the gas-phase dissociative ionization e⁻ + AlMe → Al⁺ + CH3 + 2 e⁻ was studied in PBE0-D3(BJ)//ωB97X-D3(BJ) (remark: not checked against measurements), where its thermochemical threshold energy at 0 K equals 9.02 eV.
Within transition-state theory on ωB97M-V//PBE0-D3(BJ), the gas-phase reaction Ag(NEt2) → AgH + EtN=CHMe (remark: not checked against measurements) is found to have a log10 of the high-pressure rate constant in s⁻¹ (200 °C) of -2.2, a log10 of the high-pressure rate constant in s⁻¹ (300 °C) of 0.6 and a log10 of the high-pressure rate constant in s⁻¹ (400 °C) of 2.5.
A substitutional manganese impurity at the gallium site (Mn_Ga) in GaN (charge -1, 5 unpaired electrons, no free-carrier scattering, 1e20 defects/cm³, averaged over directions) was studied in HSE06 (partly with r2SCAN force constants) + T-matrix and Boltzmann transport (remark: the same calculation in r2SCAN missed its lab check on dopants that give free carriers; leaves out scattering by the defect's spin or reorientation), where its lattice thermal conductivity at 300 K (with only the defect's mass change) equals 220 W/(m K).
the gas-phase reaction WF6 + NH3 → WF5(NH2) + HF was studied in transition-state theory on r2SCAN-D4//PBE0-D3(BJ) (remark: not checked against measurements; the barrier from the reactants' complex may be much higher), where its log10 of the rate per molecule in s⁻¹ under 100 Pa of the co-reactant (200 °C) equals -6.7, its log10 of the rate per molecule in s⁻¹ under 100 Pa of the co-reactant (300 °C) equals -5.0 and its log10 of the rate per molecule in s⁻¹ under 100 Pa of the co-reactant (400 °C) equals -3.8.
Within transition-state theory on HSE06-D3(BJ)//r2SCAN+rVV10, the reaction N-H* + AlMe2(OiPr) → N-AlMe(OiPr)* + CH4 (first ligand exchange) on NH2-covered α-cristobalite SiO2(101) (4.9 groups per 100 Å²) (1.63 nm² cell) (remark: r2SCAN+rVV10 missed its lab check on barriers; the surface is metastable, as it has a lower form) is found to have a log10 of the rate constant of crossing the barrier in s⁻¹ (from the adsorbed state, 100 °C) of -5.4, a log10 of the rate constant of crossing the barrier in s⁻¹ (from the adsorbed state, 200 °C) of -1.7, a log10 of the rate constant of crossing the barrier in s⁻¹ (from the adsorbed state, 300 °C) of 0.7 and a log10 of the rate constant of crossing the barrier in s⁻¹ (from the adsorbed state, 400 °C) of 2.3.
the gas-phase reaction Ag(NEt2) → Ag(NHEt) + C2H4 was studied in transition-state theory on CCSD(T)//PBE0-D3(BJ) (remark: not checked against measurements), where its log10 of the high-pressure rate constant in s⁻¹ (200 °C) equals -9.7, its log10 of the high-pressure rate constant in s⁻¹ (300 °C) equals -5.6 and its log10 of the high-pressure rate constant in s⁻¹ (400 °C) equals -2.7.
AlMe2Cl adsorbed on Ir(111), with a quarter layer of O in fcc hollows (2×2) (coverage 0.98 per nm², intact) was studied in r2SCAN+rVV10 (remark: at best metastable, as a reacted form is lower in r2SCAN+rVV10), where its shortest bond from adsorbate Cl to surface Ir equals 2.42 Å, its shortest bond from adsorbate Al to surface O equals 1.84 Å and its largest change in Al-Cl bond length on adsorption equals 0.240 Å.
Within r2SCAN+rVV10, Zr at the Cu(111)/bilayer graphene coincidence interface (one solute atom per 0.66 nm², matched at 12:13 surface cells, rotated by 16.1°, graphene strained by -1.5% and -1.5%) (remark: not checked against measurements; an idealized interface, with no sites tried inside the graphene) is found to have a free-surface segregation energy from a substitutional site in bulk Cu (negative if bound) (solute on the Cu fracture surface) of -0.42 eV.
Within ωB97X-D3(BJ), gaseous POCl⁺ (doublet, cation of: chlorooxophosphorus) is found to have a P-O distance of 1.449 Å, a P-Cl distance of 1.929 Å and a Cl-P-O angle of 125 degrees.
N2H4 on O-terminated TiN(111), with 1 ML O in the next-layer N sites and 1/3 of the O atoms capped by H (coverage 1.08 per nm², reacted: N2H5 (with H from the surface, unbound)) was studied in rev-vdW-DF2 (remark: not checked against measurements; an idealized termination; other products may be lower), where its reactive adsorption energy from the gas (negative if exothermic) equals -0.93 eV.
Within r2SCAN+rVV10, HfO2:Ti (Pca2₁, Ti on 6.25% of cation sites) ((111) film at -3% biaxial strain, one quasi-random Hf30Ti2O64 cell) is found to have a mean Bader charge of Ti of 2.36 e, a mean Bader charge of Hf of 2.72 e and a mean Bader charge of O of -1.35 e.
Within ωB97M-V/C-PCM//B3LYP-D4, the aqueous cleavage of the Ti-O bond of Ti(OH)3-OSi(OH)3 (a cluster model of a silicate of Ti) by H3PO4 (3 further explicit waters, etchant at 1 mol/L, a path on which the metal first binds the new group) (remark: this method missed its lab check; includes the metal's uptake of water; the metal may hold too few waters; forms with a further bridge, which can be much lower, were left out) is found to have a Gibbs energy of the reactant complex relative to the separated reactants (25 °C) of 0.5 kJ/mol, a Gibbs energy of the first transition state relative to the separated reactants (Ti-O forms, 25 °C) of -4.9 kJ/mol, a Gibbs energy of the first intermediate relative to the separated reactants (with the bond whole and a new group other than water on the metal, 25 °C) of -34.4 kJ/mol, a Gibbs energy of the second transition state relative to the separated reactants (H transfer, 25 °C) of 10.6 kJ/mol, a Gibbs energy of the second intermediate relative to the separated reactants (with the bond whole and a new group other than water on the metal, 25 °C) of -5.5 kJ/mol and a Gibbs energy of the third transition state relative to the separated reactants (Ti-O breaks, 25 °C) of 7.7 kJ/mol.